DFT results

- diethylzinc on clean Pt(111), coverage 0.94 per nm², reacted: split into ZnC2H5 (on Pt) and C2H5 (on Pt), 1 Zn-C bond opened: rev-vdW-DF2 shortest bond from adsorbate C to surface Pt 2.09 Å